Computed values

compound, space group, case, theory, remark, "equilibrium activation energy of diffusion by vacancies, from its most stable site [eV]"
Cu, Fm-3m, dissolved La, optB86b-vdW on r²SCAN geometries, the same calculation in r2SCAN missed its lab check on differences between solutes, 1.09
rhenium, P6_3/mmc, K impurity, optB86b-vdW on r²SCAN geometries, the same calculation in r2SCAN missed its lab check on differences between solutes; may not be converged with the cell's size; this route is in doubt, 3.90
Ir, Fm-3m, dissolved Sc, PBEsol on r²SCAN geometries, the same calculation in r2SCAN missed its lab check on differences between solutes, 4.55